With HSE06-D3(BJ)//r2SCAN+rVV10 with a ωB97M-V cluster correction, we obtain for the etch step ClF(g) → Cl (on the site's own Si) + F (on the site's own Si), with the surface's Si-Si (the named bond) and Si-F parted (the first reaction of ClF near the Si-Si back bond of (*Si)3SiF) on Si(111), with one F on each top Si atom (1.15 nm² cell) (remark: r2SCAN+rVV10 missed its lab check on barriers; another bond may react more easily) an activation energy from the adsorbed state of 0.98 eV, a transition-state energy relative to the separated reactants of 0.89 eV, an energy barrier for the back reaction of 4.89 eV and an overall activation energy, taken as the largest climb from any state to a later one of 0.98 eV.
Calculations on an O atom (neighbours Ga at 1.90 Å (which has 4 O), Ga at 1.91 Å (4 O), Ga at 1.96 Å (5 O); 2.48 Å from the defect) at an O vacancy (charge +2; the missing O was bonded to 3 Ga; nearest metals Ga at 2.3 Å, Ga at 2.4 Å, Ga at 2.7 Å, Ga at 3.0 Å and Ga at 3.3 Å) in Ga2O3 in the amorphous state (1 eV broadening applied, energy calibrant: measured ZnO peak) with LAK with a full core hole on r2SCAN geometries (remark: not checked against measurements; a learned potential made the glass) yield an O K-edge XANES peak height (absolute cross section, peak 1 of 2) of 1.35 Mb and an O K-edge absorption cross section at the 2nd of 2 peaks of 0.70 Mb.